Computed values

- amorphous Si₃N₄ terminated with 4.3 F atoms and 4.3 NH groups per nm², etch step (*N)2SiF2 + HCl(g) → (*N)SiClF2 + *NH (HCl breaking the Si-N back bond; once the site has reacted with 1 HF), at the Si that starts bonded to F at 1.58, F at 1.58, N at 1.72 and N at 1.74 Å, whose 1.72 Å bond breaks, 1.16 nm² cell: transition-state theory on r²SCAN+rVV10 (remark: this method missed its lab check on barriers; its edge-sharing tetrahedra may be unusually reactive; one patch of a glass that a learned potential made; one site of one small amorphous model; the surface is metastable, as it has a lower form) log₁₀ of the barrier-crossing rate (s⁻¹ per free site) from the gas phase at 25 °C and 1 Torr -11.0, log₁₀ of the barrier-crossing rate (s⁻¹ per free site) from the gas phase at 250 °C and 1 Torr -5.3, log₁₀ of the barrier-crossing rate (s⁻¹ per free site) from the gas phase at 600 °C and 1 Torr -2.2, log₁₀ of the surface reaction rate constant k (s⁻¹) from the adsorbed state at 25 °C -6.4, log₁₀ of the surface reaction rate constant k (s⁻¹) from the adsorbed state at 250 °C 1.4, log₁₀ of the surface reaction rate constant k (s⁻¹) from the adsorbed state at 600 °C 5.5
- GaN(000-1):H, reaction GaCH3(g) + H* → GaH(CH3)* (insertion in a surface bond) at a surface N atom, H on three top atoms in four, 1.05 nm² cell: transition-state theory on r²SCAN+rVV10 (remark: not checked against measurements) log10 r (r in s⁻¹ per free site), from the gas phase at 1 Torr and 700 °C 3.7, log10 r (r in s⁻¹ per free site), from the gas phase at 1 Torr and 900 °C 3.5, log10 r (r in s⁻¹ per free site), from the gas phase at 1 Torr and 1100 °C 3.4, log10 k (s⁻¹) for barrier crossing from the adsorbed state, 700 °C 8.0, log10 k (s⁻¹) for barrier crossing from the adsorbed state, 900 °C 8.9, log10 k (s⁻¹) for barrier crossing from the adsorbed state, 1100 °C 9.5
- otherwise H-covered 4H-SiC(0001), reaction N2(g) → N2* (addition to dangling bonds; one N atom bonds to each site) at two neighbouring top atoms (bare Si and bare Si), 0.98 nm² cell: transition-state theory on rev-vdW-DF2//r²SCAN+rVV10 (remark: r2SCAN+rVV10 missed its lab check on barriers; a spin crossing wasn't calculated; its electronic state is in doubt) log10 r (r in s⁻¹ per free site), from the gas phase at 1 Torr and 1100 °C 4.1, log10 r (r in s⁻¹ per free site), from the gas phase at 1 Torr and 1350 °C 4.1, log10 r (r in s⁻¹ per free site), from the gas phase at 1 Torr and 1600 °C 4.2
- Si₀.₅Ge₀.₅(100)-(2×1), with one H on each dimer atom, etch step (*Si)2(*SiH)GeH + HF(g) → (*Si)(*SiH)GeHF + *SiH (HF breaking the Ge-Si back bond), at a site where one Ge atom starts bonded to H at 1.54, Si at 2.40, Si at 2.41, Si at 2.44 Å, 1.22 nm² cell: transition-state theory on ωB97M-V//r²SCAN+rVV10 (remark: r2SCAN+rVV10 missed its lab check on barriers; a lower path may exist; one random arrangement of the alloy) log10 r (r in s⁻¹ per free site) from the gas phase at 1 Torr, 25 °C -27.0, log10 r (r in s⁻¹ per free site) from the gas phase at 1 Torr, 250 °C -14.0, log10 r (r in s⁻¹ per free site) from the gas phase at 1 Torr, 600 °C -7.0, log10 k (k in s⁻¹) at 25 °C, starting from the adsorbed state -21.1, log10 k (k in s⁻¹) at 250 °C, starting from the adsorbed state -6.9
- α-cristobalite SiO2(101) with 4.9 F per nm², etch step (*O)SiF3 + H(g) → *OH + SiF3(g) (H• breaking the last Si-O back bond, from the O side; once the site has reacted with 2 HF), 1.63 nm² cell: transition-state theory on rev-vdW-DF2//r²SCAN+rVV10 (remark: r2SCAN+rVV10 missed its lab check on barriers; a lower path may exist; semilocal DFT tends to lower or remove radicals' barriers) log₁₀ of the barrier-crossing rate (s⁻¹ per free site) from the gas phase at 25 °C and 1 Torr -17.3, log₁₀ of the barrier-crossing rate (s⁻¹ per free site) from the gas phase at 250 °C and 1 Torr -7.6, log₁₀ of the barrier-crossing rate (s⁻¹ per free site) from the gas phase at 600 °C and 1 Torr -2.5
- otherwise H-covered Si(001)-2×1 with unrebonded SB steps, reaction AsH3(g) → AsH2* + H* (dissociative adsorption) at two neighbouring atoms of a step's edge (bare Si and bare Si), 4.73 nm² cell: transition-state theory on r²SCAN+rVV10 (remark: this method missed its lab check on barriers; a spin crossing wasn't calculated) log10 r (r in s⁻¹ per free site), from the gas phase at 1 Torr and 800 °C 4.4, log10 r (r in s⁻¹ per free site), from the gas phase at 1 Torr and 1000 °C 4.1, log10 k (s⁻¹) for barrier crossing from the adsorbed state, 800 °C 12.4, log10 k (s⁻¹) for barrier crossing from the adsorbed state, 1000 °C 12.5
- clean GaAs(001)-c(4×4)β surface, reaction H2S(g) → SH* + H* (dissociative adsorption) at the two atoms of one dimer (bare As and bare As), the dimer is the middle one of its block, 1.28 nm² cell: transition-state theory on r²SCAN+rVV10 (remark: this method missed its lab check on barriers) log10 r (r in s⁻¹ per free site), from the gas phase at 1 Torr and 400 °C -6.0, log10 r (r in s⁻¹ per free site), from the gas phase at 1 Torr and 550 °C -4.3, log10 r (r in s⁻¹ per free site), from the gas phase at 1 Torr and 700 °C -3.2, log10 k (s⁻¹) for barrier crossing from the adsorbed state, 400 °C 1.4
- chlorinated m-HfO₂(-111) with 9.2 Cl/nm², ligand transfer Cl* + HCOOH → HCOO* + HCl, which hands HCOO to a top Hf atom (originally bonded to 4 O and 3 Cl), 1.31 nm² cell: transition-state theory on RPBE//r²SCAN+rVV10 (remark: r2SCAN+rVV10 missed its lab check on barriers; a lower path may exist; includes the strain of a crowded layer) log10 r (r in s⁻¹ per free site) from the gas phase at 1 Torr, 150 °C -13.2, log10 r (r in s⁻¹ per free site) from the gas phase at 1 Torr, 250 °C -10.6, log10 r (r in s⁻¹ per free site) from the gas phase at 1 Torr, 350 °C -8.7
- clean Si(001)-(2×1), reaction SiH2Cl2(g) → SiHCl2* + H* (dissociative adsorption; SiHCl2 goes to the Si atom and H to the Ga atom) at the two atoms of one dimer (bare Si and bare Ga), 2.36 nm² cell: transition-state theory on HSE06-D3(BJ)//r²SCAN+rVV10 (remark: r2SCAN+rVV10 missed its lab check on barriers) log10 r (r in s⁻¹ per free site), from the gas phase at 1 Torr and 400 °C 0.1, log10 r (r in s⁻¹ per free site), from the gas phase at 1 Torr and 600 °C 0.4, log10 r (r in s⁻¹ per free site), from the gas phase at 1 Torr and 800 °C 0.6, log10 r (r in s⁻¹ per free site), from the gas phase at 1 Torr and 1000 °C 0.8, log10 k (s⁻¹) for barrier crossing from the adsorbed state, 400 °C 6.3, log10 k (s⁻¹) for barrier crossing from the adsorbed state, 600 °C 7.5
- amorphous-phase AlF₃, ligand transfer F* + HCl → Cl* + HF, which hands Cl to a top Al atom (originally bonded to 5 F), 1.39 nm² cell: transition-state theory on r²SCAN+rVV10 (remark: this method missed its lab check on barriers; a higher saddle may lie on the way; one site of one small amorphous model; the barrier may be largely the molecule's release from another site; the products lie above the transition state) log10 r (r in s⁻¹ per free site) from the gas phase at 1 Torr, 150 °C 1.1, log10 r (r in s⁻¹ per free site) from the gas phase at 1 Torr, 250 °C 1.4, log10 r (r in s⁻¹ per free site) from the gas phase at 1 Torr, 350 °C 1.6, log10 k (k in s⁻¹) at 150 °C, starting from the adsorbed state 2.1, log10 k (k in s⁻¹) at 250 °C, starting from the adsorbed state 4.2, log10 k (k in s⁻¹) at 350 °C, starting from the adsorbed state 5.6
- amorphous-phase HfF₄, ligand transfer F* + SiCl4 → Cl* + SiFCl3, which hands Cl to a top Hf atom (originally bonded to 6 F), 1.39 nm² cell: transition-state theory on rev-vdW-DF2//r²SCAN+rVV10 (remark: r2SCAN+rVV10 missed its lab check on barriers; one site of one small amorphous model) log10 r (r in s⁻¹ per free site) from the gas phase at 1 Torr, 150 °C -4.4, log10 r (r in s⁻¹ per free site) from the gas phase at 1 Torr, 250 °C -3.5, log10 r (r in s⁻¹ per free site) from the gas phase at 1 Torr, 350 °C -2.9, log10 k (k in s⁻¹) at 150 °C, starting from the adsorbed state 2.6, log10 k (k in s⁻¹) at 250 °C, starting from the adsorbed state 4.2, log10 k (k in s⁻¹) at 350 °C, starting from the adsorbed state 5.2
- clean Si(001)-2×1, reaction PH3(g) → PH2* + H* (dissociative adsorption; PH2 goes to the Si atom and H to the P atom) at the two atoms of one dimer (bare Si and bare P), 2.36 nm² cell: transition-state theory on RPBE//r²SCAN+rVV10 (remark: r2SCAN+rVV10 missed its lab check on barriers; a lower path may exist) log10 r (r in s⁻¹ per free site), from the gas phase at 1 Torr and 400 °C -0.5, log10 r (r in s⁻¹ per free site), from the gas phase at 1 Torr and 600 °C 0.2, log10 r (r in s⁻¹ per free site), from the gas phase at 1 Torr and 800 °C 0.7, log10 r (r in s⁻¹ per free site), from the gas phase at 1 Torr and 1000 °C 1.1